DFT results

| Compound | System | Method | Remark | A$_{iso}$(⁶⁹Ga) [MHz] | ⁶⁹Ga anisotropic hyperfine parameter b (A∥ = a + 2b) [MHz] |
|---|---|---|---|---|---|
| wurtzite gallium nitride | (Al$_\text{Ga}$ + Cd$_\text{Ga}$) complex, charge 0, spin 1/2, about Cs symmetry, nucleus: Ga with 4 N at 1.92 to 1.96 Å, 5.16 Å from the atom with the most spin, mean of 2 alike | PBEsol on HSE06 geometries | the isotropic part lacks core polarization | -11.2 | 2.67 |